Calculated properties

InTaO4 in C2/m; PET-OMAD-S (machine-learned potential); mean lattice thermal conductivity at 300 K: 5.557 W/(m K); mean lattice thermal conductivity at 300 K with a single isotope of each element: 5.560 W/(m K)
orthorhombic ordered Mg0.6Zn0.4O in Immm, under 6 GPa; PET-OMat-S (machine-learned potential); mean lattice thermal conductivity at 300 K: 11.73 W/(m K); mean lattice thermal conductivity at 300 K with a single isotope of each element: 11.99 W/(m K)
rhombohedral GaAlPAs in R3m; PET-OMAD-S (machine-learned potential); mean lattice thermal conductivity at 300 K: 39.11 W/(m K); lattice thermal conductivity across the c axis at 300 K: 40.68 W/(m K); lattice thermal conductivity along the c axis at 300 K: 35.97 W/(m K); mean lattice thermal conductivity at 300 K with a single isotope of each element: 39.92 W/(m K)
tetragonal ordered GaP0.25As0.75 in P-4m2; PET-OMat-S (machine-learned potential); mean lattice thermal conductivity at 300 K: 25.40 W/(m K); lattice thermal conductivity across the c axis at 300 K: 27.32 W/(m K); lattice thermal conductivity along the c axis at 300 K: 21.57 W/(m K); mean lattice thermal conductivity at 300 K with a single isotope of each element: 25.85 W/(m K)
BaTa2O6 in P-31m, +1.6% biaxial strain in the (0001) plane; PET-OMat-S (machine-learned potential); mean lattice thermal conductivity at 300 K: 2.746 W/(m K); lattice thermal conductivity across the c axis at 300 K: 3.407 W/(m K); lattice thermal conductivity along the c axis at 300 K: 1.422 W/(m K); mean lattice thermal conductivity at 300 K with a single isotope of each element: 2.748 W/(m K)
tetragonal ordered Mg0.5Zn0.5O in P4/nmm; DFT (r2SCAN); mean lattice thermal conductivity at 300 K: 15.44 W/(m K); lattice thermal conductivity across the c axis at 300 K: 17.44 W/(m K); lattice thermal conductivity along the c axis at 300 K: 11.45 W/(m K); mean lattice thermal conductivity at 300 K with a single isotope of each element: 15.73 W/(m K)
CaPbMo2O8 in I-4; DFT (r2SCAN); mean lattice thermal conductivity at 300 K: 1.697 W/(m K); lattice thermal conductivity across the c axis at 300 K: 1.761 W/(m K); lattice thermal conductivity along the c axis at 300 K: 1.568 W/(m K); mean lattice thermal conductivity at 300 K with a single isotope of each element: 1.702 W/(m K)
CdI2-type SiS2 in P-3m1; rev-vdW-DF2; mean lattice thermal conductivity at 300 K: 22.30 W/(m K); lattice thermal conductivity across the c axis at 300 K: 32.11 W/(m K); mean lattice thermal conductivity at 300 K with a single isotope of each element: 22.60 W/(m K)
orthorhombic HfO2 in Pnma; PET-OMat-S+D3(BJ) (machine-learned potential); mean lattice thermal conductivity at 300 K: 13.02 W/(m K); mean lattice thermal conductivity at 300 K with a single isotope of each element: 13.07 W/(m K); vs experiment: HfO2 (monoclinic, P21/c): thermal conductivity = 1.14 W/(m K)
tetragonal BeCdO2 in I-42d, under 6 GPa; PET-MAD-S 1.6 (machine-learned potential); mean lattice thermal conductivity at 300 K: 7.926 W/(m K); lattice thermal conductivity across the c axis at 300 K: 8.623 W/(m K); lattice thermal conductivity along the c axis at 300 K: 6.530 W/(m K); mean lattice thermal conductivity at 300 K with a single isotope of each element: 8.078 W/(m K)
orthorhombic ordered Ga0.5Al0.5N in Pmn2_1; PET-OMat-S (machine-learned potential); mean lattice thermal conductivity at 300 K: 114.3 W/(m K); mean lattice thermal conductivity at 300 K with a single isotope of each element: 120.8 W/(m K)
InGaN2 in P3m1, at 3 GPa; PET-OMAD-S (machine-learned potential); mean lattice thermal conductivity at 300 K: 76.22 W/(m K); lattice thermal conductivity across the c axis at 300 K: 81.11 W/(m K); lattice thermal conductivity along the c axis at 300 K: 66.45 W/(m K); mean lattice thermal conductivity at 300 K with a single isotope of each element: 79.91 W/(m K)
trigonal Li2HfN2 in P-3m1; PET-MAD-S 1.6 (machine-learned potential); mean lattice thermal conductivity at 300 K: 13.05 W/(m K); lattice thermal conductivity across the c axis at 300 K: 15.97 W/(m K); lattice thermal conductivity along the c axis at 300 K: 7.213 W/(m K); mean lattice thermal conductivity at 300 K with a single isotope of each element: 13.28 W/(m K)
tetragonal AlPS4 in I-4, under biaxial strain of +0.5% in the (001) plane; PET-OMat-S (machine-learned potential); mean lattice thermal conductivity at 300 K: 7.352 W/(m K); lattice thermal conductivity across the c axis at 300 K: 7.308 W/(m K); lattice thermal conductivity along the c axis at 300 K: 7.440 W/(m K); mean lattice thermal conductivity at 300 K with a single isotope of each element: 7.405 W/(m K)
orthorhombic SnGeSi4 in Imm2, under 0.5 GPa; PET-OMat-S (machine-learned potential); mean lattice thermal conductivity at 300 K: 42.98 W/(m K); mean lattice thermal conductivity at 300 K with a single isotope of each element: 48.10 W/(m K)
zincblende GaSb in F-43m; DFT-PBEsol; mean lattice thermal conductivity at 300 K: 31.31 W/(m K); mean lattice thermal conductivity at 300 K with a single isotope of each element: 32.15 W/(m K); vs experiment: thermal conductivity = 0.35 W/(cm K) (cubic, 298 K)